Calculated properties

With rev-vdW-DF2, we obtain for an ordered monolayer of the thiol C12H10S (R-SH → RS* + H*, R = biphenyl-4-yl, H* on a surface anion) on bare anatase TiO2(101) slab (remark: this kind of calculation missed its lab check; at one density or more, protons moved, so the layer isn't quite the equation's product) a packing density with the lowest energy per molecule (out of 2.58, 3.45 and 5.17) of 2.58 molecules/nm².
Calculations on nitrogen substituting for oxygen paired with tin substituting for indium in InGaZnO4 in P2/m, No. 10 (ordered cations, ground-state configuration in each charge state) with DD-r2SCAN (remark: not checked against measurements) yield a relaxation volume (charge 0) of -0.2 Å³, a slope of the formation energy with tensile biaxial strain in the (001) plane (charge 0) of 50 meV/% and a slope of the formation energy with tensile strain under uniaxial stress along [100] (charge 0) of 17 meV/%.
With RPBE//rev-vdW-DF2, we obtain for the reaction Ta((CH3)3CN)(N(CH3)2)3* → Ta((CH3)3CN)(N(CH3)2)2* + N(CH3)2* on Si-terminated TaSi2(10-12) (remark: the reactant is unbound in this method, so this means little) an activation barrier from the adsorbed reactant of 0.73 eV.
Calculations on electron-impact dissociative attachment of NbO2Cl gas forming NbOCl and O⁻ with B2GP-PLYP-D3(BJ)//ωB97X-D3(BJ) (remark: not checked against measurements) yield a thermochemical threshold energy at 0 K of 5.54 eV.
With ωB97X-D3(BJ), we obtain for gaseous SnClBr2⁻ (singlet, anion of: dibromochlorotin) a Sn-Cl distance of 2.446 Å, a Sn-Br distance (center to ligand) of 2.601 Å, a Br-Sn-Br angle of 97 degrees and a Br-Sn-Cl angle of 96 degrees.
Calculations on an O atom (bonded to 3 Ga at 1.83 to 1.89 Å) in amorphous Ga-Zn mixed oxide with a molar Ga-to-Zn ratio of 2:1 (pristine structure from quench run 2) with HSE06 on r2SCAN geometries (remark: such values missed their lab check; a learned potential made the glass) yield a quadrupole coupling C_Q of ¹⁷O of 5.38 MHz.
Calculations on near-interfacial V_O in an amorphous Al2O3/In3GaZn2O8 bilayer, both layers amorphous (6.7 Å into the amorphous In3GaZn2O8 from interface 2, total charge +1, reaction: H in the O vacancy → the vacancy + H on a nearby anion) with DFT-HSE06 (remark: one path at one site in one model; the products have a lower arrangement; not checked against measurements) yield a reverse barrier of 0.40 eV and a reaction energy (final less initial state) of 0.09 eV.
With DD-r2SCAN, we obtain for niobium substituting for silicon in β-Si3N4 in P63/m, No. 176 (ground-state configuration in each charge state) (remark: not checked against measurements) a relaxation volume (charge 0) of 10.6 Å³.
With rev-vdW-DF2, we obtain for the reaction TiCl4* + Si* → TiCl3* + SiCl* on Si-terminated C49-TiSi2(021) (axes a < c < b) (remark: the barrier may be too low, as DFT didn't follow the whole path; DFT didn't follow the whole path) a Ti-Cl distance in the transition state (breaking bond) of 2.74 Å, a Cl-Si distance in the transition state (forming bond) of 2.24 Å, a magnitude of the transition state's imaginary frequency (rigid slab) of 27 cm-1, a net Bader charge on the adsorbate in the transition state of -0.49 e and a zero-point correction to the forward barrier of -0.01 eV.
With r2SCAN ΔSCF on HSE06 geometries, we obtain for a Ga atom (bonded to 1 H at 1.53 Å and 3 N at 1.97 to 1.99 Å; 0.7 Å into the Al0.25Ga0.75N from the interface at the metal face (0001) of Al0.25Ga0.75N) in a stack of SiO2 on polar-face Al0.25Ga0.75N (remark: atoms' shifts narrowly missed their lab check; one small model of the interface) a core-level Ga 2p binding-energy shift (relative to the mean line inside the Al0.25Ga0.75N) of -0.40 eV.
Calculations on a Ga atom (bonded to 5 O; 3.56 Å from the defect) at an O vacancy holding one H (charge -1; as H on metal; the missing O was bonded to 2 Ga and 1 Zn; nearest metals Ga at 1.2 Å, Ga at 1.8 Å, Zn at 2.5 Å, Ga at 3.3 Å and Ga at 3.3 Å) in amorphous Ga-Zn mixed oxide with a molar Ga-to-Zn ratio of 5:1 with DFT-r2SCAN (remark: such values missed their lab check; a learned potential made the glass; metals trap two of the electrons, and in HSE06 such forms are almost never as stable as charge +1; the sign means little, as η is near 1) yield a quadrupole coupling C_Q of ⁷¹Ga of -14.8 MHz and a field-gradient asymmetry η of 0.94.
Calculations on an O atom (bonded to 3 In and 1 Zn; 3.74 Å from the defect) at interstitial H (charge +1; as a hydroxyl; nearest metals Zn at 2.3 Å, In at 2.6 Å, In at 2.6 Å, Zn at 2.6 Å and In at 3.0 Å) in amorphous indium gallium zinc oxide with an atomic ratio of In:Ga:Zn = 4:2:3 with HSE06 on r2SCAN geometries (remark: such values missed their lab check; a learned potential made the glass; the structure isn't a minimum in HSE06; includes a lasting rearrangement of the glass) yield a quadrupole coupling C_Q of ¹⁷O of 2.54 MHz.
Calculations on SiH3OH adsorbate on the silicon-terminated (112) face of tetragonal-phase WSi2 with rev-vdW-DF2 (remark: this method missed its lab check) yield an adsorption energy (negative if bound) of -0.60 eV and a formation energy (against H2O(g), SiH4(g) and H2(g)) of -1.24 eV.
Calculations on one impact of a neutral 5 eV Cl atom on fluorinated (-111) surface of monoclinic HfO2 with 18.3 fluorine atoms per square nanometer (incident along the normal, on a line that passes 1.14 Å from F 1.0 Å above the top and 1.30 Å from Hf 0.5 Å below the top, slab at 0 K, at the moment of the greatest force on the projectile) with r2SCAN+rVV10 on r2SCAN geometries (remark: not checked against measurements; one trajectory, not a mean) yield a potential energy (relative to the slab at rest and the projectile far away) of 1.25 eV.
With PBEsol ΔSCF on r2SCAN geometries, we obtain for an N atom (bonded to 5 Ti at 2.08 to 2.17 Å and 1 Al at 2.28 Å; bonded to the added Al; 2.1 Å into the electrode from the electrode's outer plane) at Al on Ti's site (in the electrode's outer plane) in a stack of monoclinic HfO2(010) slab contacted on both sides by TiN(001), with a surplus of 3.7 O atoms nm⁻² (remark: atoms' shifts narrowly missed their lab check; one small model of the interface) a core-level N 1s binding-energy shift (relative to the same atom without the defect) of -0.30 eV, an initial-state part of the N 1s shift (relative to the same atom without the defect) of -0.28 eV and a final-state (screening) part of the N 1s shift (relative to the same atom without the defect) of -0.02 eV.
With LAK on r2SCAN geometries, we obtain for an O atom (bonded to 1 In, 1 Ga and 2 Zn; 3.54 Å from the defect) at interstitial H (charge +1; as a hydroxyl; nearest metals Zn at 2.4 Å, Zn at 2.4 Å, In at 2.7 Å, In at 2.8 Å and In at 2.8 Å) in amorphous indium gallium zinc oxide with an atomic ratio of In:Ga:Zn = 2:1:3 (remark: such values missed their lab check; a learned potential made the glass) a quadrupole coupling C_Q of ¹⁷O of -2.67 MHz.
Calculations on the gas-phase dissociative ionization e⁻ + HfCl3(StBu) → HfCl3 + StBu⁺ (rearranged) + 2 e⁻ with B2GP-PLYP-D3(BJ)//ωB97X-D3(BJ) (remark: not checked against measurements) yield a thermochemical threshold energy at 0 K of 10.44 eV.
Calculations on one He atom in standard-density a-SiO2 network prepared by the bond-switch technique with PBE0-D3(BJ) on r2SCAN+rVV10 geometries (remark: the same calculation in r2SCAN+rVV10 missed its lab check on average over such films; the glass is a bond-switching model) yield a barrier to permeation (highest point of the easiest path through the glass, relative to the free gas, median over 5 cells) of 0.10 eV and a barrier to diffusion (highest point of the easiest path through the glass, relative to the lowest site, median over 5 cells) of 0.14 eV.
With HSE06-D3(BJ)//r2SCAN+rVV10, we obtain for the reaction [C5H7O2]* + Mo(NtBu)2(NMe2)2 → NMe2* + [C5H7O2]Mo(NtBu)2(NMe2)* (Mo(NtBu)2(NMe2)2 = bis(tert-butylimido)bis(dimethylamido)molybdenum) at a full inhibitor layer of acetylacetone (enol) (bound by Hacac + OH* → C5H7O2* + H2O; 3.6 per nm²), less one molecule per cell, on amorphous Al2O3 surface with an OH density of 7.2 nm⁻² (slab cell with a surface area of 1.11 nm²) (remark: not checked against measurements; a lower path may exist; one patch of a glass that a learned potential made; the slab has a lower form) a transition-state energy (relative to the separated reactants) of 1.88 eV.
With ωB97M-V//PBE0-D3(BJ), we obtain for the gas-phase reaction CH3C(CH2)CH3 → CH3CCH2 + CH3 (remark: not checked against measurements) a reaction enthalpy at 298 K of 416.7 kJ/mol.
Calculations on an ordered monolayer of the phosphonic acid C18H39O3P (R-PO(OH)2 → RPO3H* + ½ H2, R = octadecyl) on (111) face of bare gold (coverage 3.43 molecules nm⁻², 1 per surface cell) with rev-vdW-DF2 (remark: this kind of calculation missed its lab check; such tilts were far too large; without the herringbone reconstruction) yield a tilt of the tails from the surface normal of 52 degrees.
With RPBE//r2SCAN+rVV10, we obtain for the reaction C2H2(g) → C2H2* (addition to dangling bonds; one C atom bonds to each site) at neighbouring atoms of two dimers in one row (bare Si and bare Si) on clean Si(001) 2×1 (lateral cell area of 2.36 nm²) (remark: not checked against measurements; a state with two lone dangling bonds may have a lower, spin-polarized form; other bonds change too) a reaction energy (from the separated reactants to the product) of -2.08 eV.
Calculations on B2 PdBe in Pm-3m, No. 221 (r2SCAN lattice parameters and atomic positions) with r2SCAN + Boltzmann transport with a constant mean free path (remark: this method missed its lab check; the lattice has imaginary phonons at 295 K in one or more functionals; the mean Hall coefficient's sign depends on the scattering that is assumed) yield an ordinary weak-field Hall coefficient at 295 K (negative if electron-like) of -0.744 ×10⁻¹⁰ m³/C.
Calculations on the reaction Si-H + H2S → Si-SH + H2 of one molecule with one Si-H bond in hydrogenated amorphous SiCN with 39 atomic percent hydrogen (simulated as Si36N22C28H54) (at one 1.49 Å bond picked as typical, with the attacked Si bonded to H at 1.49, N at 1.73, N at 1.78 and C at 1.95 Å, and the leaving H to 1 Si) with PBE0-D3(BJ) on r2SCAN+rVV10 geometries (remark: not checked against measurements; the glass is a bond-switching model) yield an energy of the molecule beside the bond before it reacts (relative to the free gas and the empty glass) of -0.51 eV.